ZrO2 [P42/nmc], tetragonal structure, in tension along [001], other stresses relaxed by r2SCAN (remark: past the first instability in r2SCAN) => shortest Zr–O bond length at peak stress among bonds present in the unstrained crystal 2.02 angstrom, maximum Zr–O bond length at peak stress (bonds as defined in the unstrained crystal) 2.76 angstrom